Compound  Symmetry  Case  Method  Remark  Result
gas-phase reaction Zn(Me-amd)2 → Zn(Me-amd) + Me-amd  -  Me-amd: N,N'-dimethylacetamidinato  a collision-limit estimate on ωB97M-V//PBE0-D3(BJ)  not checked against measurements; unsure, as CCSD(T) disagrees  maximum possible log10 k∞ at 200 °C, k∞ in s⁻¹ -19.5; maximum possible log10 k∞ at 300 °C, k∞ in s⁻¹ -12.5; maximum possible log10 k∞ at 400 °C, k∞ in s⁻¹ -7.7
a free-standing (001) film of 6 cation layers cut from polar orthorhombic (Pca21) HfO2  -  polar axis c, 1×2 cell, with 3 × (F⁻ added on the positive face and O replaced by F on the negative face) per 52 Å² cell  LDA on r²SCAN+rVV10 geometries  not checked against measurements; it may have no barrier to the lower form; only metastable  electron potential energy in vacuum outside the positive polar surface minus that outside the negative one -0.59 eV
c-silicon  -  Cd_Si defect  r²SCAN with HSE06 band edges  a further charge may be stable  most positive stable charge 0.00 e
Ni on Hf's site in free-standing monolayer 1T-HfS2  -  -  DFT-HSE06  such values missed their lab check  (1+/0) donor level above the valence band 0.24 eV; (1+/0) donor level below the conduction band 1.94 eV; vacuum-referenced (+1/0) charge transition level -6.81 eV; (0/1-) acceptor level above the valence band 0.83 eV; (0/1-) acceptor level below the conduction band 1.36 eV; vacuum-referenced (0/-1) charge transition level -6.23 eV
non-crystalline In-Zn oxide of metal composition In:Zn = 1:5  -  O atom (bonded to 1 In and 3 Zn; 3.82 Å from the defect) at an O vacancy holding one H (charge +1; as H on metal; the missing O was bonded to 1 In and 3 Zn; nearest metals Zn at 1.9 Å, Zn at 2.0 Å, In at 2.4 Å, Zn at 2.8 Å and Zn at 3.1 Å)  DFT-r2SCAN  such values missed their lab check; a learned potential made the glass  ¹⁷O QCC (C_Q) -2.61 MHz; quadrupolar asymmetry parameter η_Q 0.29
orthorhombic CaAu2  Imma  r2SCAN-relaxed structure, a < b < c  PBEsol + Boltzmann transport with a constant mean free path  the same calculation in r2SCAN missed its lab check  single-band carrier concentration at 295 K from the absolute value of the mean R_H 1.59 ×10²² cm⁻³; μ_H(295 K) per nm of mean free path 2.52 cm² V⁻¹ s⁻¹
the gas-phase reaction MoHI2 → MoI + HI  -  -  ωB97M(2)//PBE0-D3(BJ)  not checked against measurements  enthalpy change of the reaction at 298 K 195.9 kJ/mol
hexagonal indium nitride (InN)  P63mc  C_In at the (10-10) IDB* inversion domain boundary, charge state +1  DFT-r2SCAN  -  QTAIM charge of C in the site adjacent to the fault plane 1.19 e; distance between carbon and its closest atom, for C on the site nearest the fault plane 1.409 Å; QTAIM charge of C at a site remote from the fault 1.22 e; d_NN(C) far from the fault 1.398 Å
Cl⁻-mediated splitting of Al(OH)2(H2O)-OAl(OH)2(H2O) (Al2O3 model cluster) at its Al–O bond under aqueous conditions  -  3 additional explicit water molecules, 1 M etchant, pathway in which the metal first binds the incoming group  r²SCAN-D4/SMD//B3LYP-D4  this method missed its lab check; includes the metal's uptake of water; the metal may hold too few waters; forms with a further bridge, which can be much lower, were left out  ΔG of the reactant complex vs. separated reactants (25 °C) -18.5 kJ/mol; relative Gibbs energy of TS1 (Al-Cl formation, 25 °C, separated reactants taken as zero) 1.4 kJ/mol; relative Gibbs energy ΔG of the intermediate (bond uncleaved, incoming non-water group bound to the metal, 25 °C, separated reactants as zero) -3.1 kJ/mol; relative free energy of TS2 at 25 °C (Al-O cleavage, separated reactants taken as zero) 27.1 kJ/mol; ΔG(separated reactants → product complex) at 25 °C 8.6 kJ/mol
reaction H2* → 2 H* on N-terminated ε-TaN(10-11)  -  -  harmonic transition-state theory on rev-vdW-DF2  this method missed its lab check on barriers; it probably has a faster way to split; no saddle, as the path falls straight to the products; a reactant or product has no intact minimum  log10 of the reverse rate constant in s⁻¹ at 300 °C, per site at unit coverages 2.1
isolated neutral Cr–Kr diatomic system  -  lowest electronic state found, head-on collision, vs. center-of-mass energy  scalar-relativistic PBE0  not checked against measurements  internuclear separation at closest approach for E = 1000 eV 0.564 Å; internuclear separation at closest approach for E = 3000 eV 0.3901 Å
cubic yttria  -  P_i defect  r²SCAN with HSE06 band edges  a lower state may be missing; the host's gap may be too narrow  (1+/1-) transition level above the valence band 3.66 eV; (1+/1-) transition level below the conduction band 2.00 eV; (1-/3-) transition level above the valence band 4.07 eV; (1-/3-) transition level below the conduction band 1.58 eV
ZrCp(NMe2)3 adsorbed on amorphous SiO2 with 4.1 OH per nm²  -  intact molecule, surface coverage 0.69 nm^-2  r²SCAN+rVV10  this method missed its lab check; one small patch, and a learned potential made the glass; the surface is metastable, as it has a lower form; at best metastable, as a reacted form is lower in r2SCAN+rVV10  ΔE_ads (negative means binding) -1.38 eV
a-In–Ga–Zn–O with cation ratio In:Ga:Zn = 4:2:3  -  H atom (neighbours In at 1.78 Å (which has 5 O), In at 2.07 Å (4 O), In at 2.35 Å (6 O); nearest O at 2.50 and 2.58 Å; H at 2.21 Å) at an O vacancy holding two H (charge 0; as two H on metals; the missing O was bonded to 3 In; nearest metals In at 2.0 Å, In at 2.2 Å, In at 2.3 Å, Ga at 3.0 Å and Zn at 3.1 Å)  HSE06 on r²SCAN geometries  such values missed their lab check, which had only other elements; a learned potential made the glass  ²H quadrupole coupling constant C_Q 0.066 MHz; quadrupolar asymmetry parameter η_Q 0.25
Rh(111)/bcc Ta(110) CSL heterointerface containing B  -  most stable site, one solute atom per 0.75 nm², matched at 6:5 surface cells, rotated by 19.5°, Ta strained by -0.4% and -2.4%  DFT-r2SCAN  an idealized interface, with no sites tried inside the Ta  solute-to-nearest-Rh distance for the B solute 2.02 Å; Bader charge of the boron solute 0.24 e; V_Vor(B solute) 8.6 Å³
reaction Ru(C6H6)(chd)* → Ru(C6H6)* + chd* on Ru(0001) precovered with 7.5 H per nm²  -  1.59 nm² cell, chd: 1,3-cyclohexadiene  r²SCAN+rVV10//rev-vdW-DF2  the same calculation in rev-vdW-DF2 missed its lab check on clean surfaces' barriers; only an estimate, as no saddle converged  activation energy from the adsorbed reactant 3.64 eV; energy of the activated complex relative to the reactant in the gas phase 1.65 eV